DFT results

Crystal  Symmetry  Method  Remark  net magnetization [μB/atom]
SrGeSi4  P-3m1  r2SCAN meta-GGA  -  0.00
ZnCuSe$_2$  #160  r2SCAN meta-GGA  -  0.00
BiIn$_3$Rb$_3$Sb$_2$  #129  r²SCAN+rVV10  -  0.00
ZnAsP  #33  r²SCANh  -  0.00
InSbSeS$_2$  #160  r²SCAN+rVV10  -  0.00
TaMoO4  P2/c  r²SCAN+U  -  0.00
La6Ni6P16S  Cm  r2SCAN meta-GGA  -  0.00
IrRhZr$_2$GeTe  #25  r2SCAN meta-GGA  -  0.00
Au$_6$Cs$_2$Br  #147  optB86b-vdW  -  0.00
AlRe$_2$B$_2$  #65  r²SCAN+rVV10  -  0.00
LiZn3  R32  r2SCAN meta-GGA  -  0.00
Sr4Ta3VO12  I41/a  r2SCAN meta-GGA  the magnetic order is undecided  0.00
Zn$_5$Hg$_3$Se$_8$  #81  r²SCAN+rVV10  -  0.00
SiS2F12  R-3  HSE06+D3  -  0.00
Be$_2$Zn$_3$Te$_5$  #5  HSE06 hybrid DFT  -  0.00
Ge4SiS6  Cc  r²SCAN+rVV10  -  0.00
MgGa4Se7  Imm2  r2SCAN meta-GGA  -  0.00
YAgS2  P3m1  r2SCAN meta-GGA  -  0.00
Fe$_3$Ni$_6$S$_8$  #160  r2SCAN meta-GGA  the magnetic order is undecided  0.06
OsRe$_2$Mo  #25  r2SCAN meta-GGA  -  0.00
Ni2SnAs  P-6m2  r2SCAN meta-GGA  -  0.00
zinc-blende gallium monophosphide  -  HSE06+D3  -  0.00
SrBa$_2$Te$_3$  #71  r2SCAN meta-GGA  -  0.00
TiGaBiCaO$_6$  #7  r²SCANh  -  0.00